{"compound": "glassy InGaZnO4", "system": "In atom (bonded to 5 O; 3.05 Å from the defect) at interstitial H (charge -1; as H on metal; nearest metals Zn at 1.7 Å, In at 1.9 Å, Zn at 2.4 Å, In at 3.1 Å and Ga at 3.5 Å)", "method": "LAK on r2SCAN geometries", "remark": "such values missed their lab check, which had only other elements; a learned potential made the glass; usually not the lowest form at this charge", "¹¹⁵In quadrupole coupling C_Q (eQV_zz/h) [MHz]": -331}
{"compound": "amorphous 1:1:2 indium-gallium-zinc oxide", "system": "In atom (bonded to 5 O; 2.47 Å from the defect) at an O vacancy (charge 0; the missing O was bonded to 2 In and 2 Zn; nearest metals Zn at 1.7 Å, In at 1.8 Å, In at 2.5 Å, Zn at 2.6 Å and Zn at 3.5 Å)", "method": "HSE06 on r2SCAN geometries", "remark": "such values missed their lab check, which had only other elements; a learned potential made the glass", "¹¹⁵In quadrupole coupling C_Q (eQV_zz/h) [MHz]": 226}
{"compound": "amorphous 10:1:1 indium-gallium-zinc oxide", "system": "In atom (bonded to 5 O at 2.07 to 2.36 Å), melt-quench model no. 3, without defects", "method": "r2SCAN with semicore states", "remark": "such values missed their lab check, which had only other elements; a learned potential made the glass", "¹¹⁵In quadrupole coupling C_Q (eQV_zz/h) [MHz]": -136}
{"compound": "amorphous In-Ga mixed oxide with a molar In-to-Ga ratio of 3:1", "system": "In atom (bonded to 5 O at 2.08 to 2.19 Å), melt-quench model no. 1, without defects", "method": "HSE06 on r2SCAN geometries", "remark": "such values missed their lab check, which had only other elements; a learned potential made the glass", "¹¹⁵In quadrupole coupling C_Q (eQV_zz/h) [MHz]": -167}
{"compound": "amorphous 4:1:1 indium-gallium-zinc oxide", "system": "In atom (bonded to 5 O; 3.98 Å from the defect) (the higher in coupling of 2 such) at an O vacancy (charge 0; the missing O was bonded to 2 In and 1 Ga; nearest metals In at 1.6 Å, In at 1.8 Å, Ga at 2.8 Å, In at 3.2 Å and In at 3.9 Å)", "method": "HSE06 on r2SCAN geometries", "remark": "such values missed their lab check, which had only other elements; a learned potential made the glass; includes a lasting rearrangement of the glass", "¹¹⁵In quadrupole coupling C_Q (eQV_zz/h) [MHz]": 248}
{"compound": "amorphous 5:1:3 indium-gallium-zinc oxide", "system": "In atom (bonded to 5 O; to 6 O without the defect; 2.70 Å from the defect) at interstitial H (charge -1; as a hydroxyl; nearest metals In at 2.5 Å, In at 2.6 Å, In at 2.6 Å, In at 2.7 Å and Zn at 3.4 Å)", "method": "r2SCAN", "remark": "such values missed their lab check, which had only other elements; a learned potential made the glass; it may ionize in a larger cell; metals trap two of the electrons, and in HSE06 such forms are almost never as stable as charge +1; includes a lasting rearrangement of the glass", "¹¹⁵In quadrupole coupling C_Q (eQV_zz/h) [MHz]": 190, "asymmetry parameter of the nuclear quadrupole interaction": 0.49}
{"compound": "amorphous In2O3", "system": "In atom (bonded to 5 O; 3.68 Å from the defect) at interstitial H (charge +1; as a hydroxyl; nearest metals In at 2.7 Å, In at 2.8 Å, In at 3.1 Å, In at 3.2 Å and In at 3.2 Å)", "method": "r2SCAN", "remark": "such values missed their lab check, which had only other elements; a learned potential made the glass; includes a lasting rearrangement of the glass", "¹¹⁵In quadrupole coupling C_Q (eQV_zz/h) [MHz]": -198, "asymmetry parameter of the nuclear quadrupole interaction": 0.68}
{"compound": "amorphous 3:1:2 indium-gallium-zinc oxide", "system": "In atom (bonded to 5 O at 2.07 to 2.16 Å), melt-quench model no. 2, without defects", "method": "r2SCAN with semicore states", "remark": "such values missed their lab check, which had only other elements; a learned potential made the glass", "¹¹⁵In quadrupole coupling C_Q (eQV_zz/h) [MHz]": -178}
{"compound": "amorphous 2:1:1 indium-gallium-zinc oxide", "system": "In atom (with a share of the trapped electrons; neighbours O at 2.18, 2.27, 2.27, 2.30 and 2.37 Å; nearest metal In at 3.07 Å; 2.76 Å from the defect) at interstitial H (charge -1; as a hydroxyl; nearest metals Ga at 2.5 Å, Ga at 2.6 Å, In at 2.8 Å, Ga at 3.1 Å and Ga at 3.1 Å)", "method": "r2SCAN", "remark": "such values missed their lab check, which had only other elements; a learned potential made the glass; it may ionize in a larger cell; metals trap two of the electrons, and in HSE06 such forms are almost never as stable as charge +1; includes a lasting rearrangement of the glass", "¹¹⁵In quadrupole coupling C_Q (eQV_zz/h) [MHz]": -168, "asymmetry parameter of the nuclear quadrupole interaction": 0.24}
{"compound": "amorphous 2:2:1 indium-gallium-zinc oxide", "system": "In atom (bonded to 6 O; to 5 O without the defect; 2.77 Å from the defect) at interstitial H (charge +1; as a hydroxyl; nearest metals Zn at 2.5 Å, Zn at 2.7 Å, Ga at 2.8 Å, In at 2.8 Å and In at 2.9 Å)", "method": "r2SCAN", "remark": "such values missed their lab check, which had only other elements; a learned potential made the glass", "¹¹⁵In quadrupole coupling C_Q (eQV_zz/h) [MHz]": 276, "asymmetry parameter of the nuclear quadrupole interaction": 0.67}
{"compound": "amorphous 4:2:3 indium-gallium-zinc oxide", "system": "In atom (bonded to 5 O; 3.72 Å from the defect) at an O vacancy (charge +2; the missing O was bonded to 1 In, 1 Ga and 2 Zn; nearest metals Zn at 2.3 Å, Zn at 2.3 Å, Ga at 2.9 Å, Ga at 3.2 Å and In at 3.7 Å)", "method": "r2SCAN", "remark": "such values missed their lab check, which had only other elements; a learned potential made the glass; includes a lasting rearrangement of the glass", "¹¹⁵In quadrupole coupling C_Q (eQV_zz/h) [MHz]": 332, "asymmetry parameter of the nuclear quadrupole interaction": 0.66}